Computed values

At the ωB97M-V/C-PCM//B3LYP-D4 level, the aqueous oxidation of the Si-Ge bond of SiH2-Ge on an edge of a ten-atom cage cut from silicon and capped with H, as on a (100) face, with Si elsewhere (a cluster model of SiGe) by peracetic acid (3 further explicit waters, etchant at 1 mol/L, one-step oxidation) (remark: this method missed its lab check; a structure keeps a stray imaginary mode) shows a Gibbs energy of the transition state relative to the separated reactants (Ge-O forms, Si-O forms, Si-Ge breaks, O-O breaks and H transfer, 25 °C) of 134.2 kJ/mol.
At the PBE0-D3(BJ)/SMD//B3LYP-D4 level, the Ta-O hydrolysis step in acidic wet etching of Ta2O5 (modeled by the TaO(OH)2-OTaO(OH)2 cluster) with aqueous H3O⁺ (2 further explicit waters, etchant at 1 mol/L, hydrolysis) (remark: this method missed its lab check; no saddle was found, so a constrained structure stands in for it; includes the metal's uptake of water; the metal may hold too few waters; forms with a further bridge, which can be much lower, were left out) shows a ΔG(separated reactants → TS) at 25 °C for Ta–O rupture of -16.2 kJ/mol.